Within DFT (PBE), LaCr₂Tl₂Al₈ (space group Cmcm) is found to have a total magnetic moment per atom of 0.34 μ_B/atom. Within DFT (PBEsol), ZnAl₂GeN₄ (space group Pm) is found to have a formation energy from the elements of -0.86 eV atom⁻¹.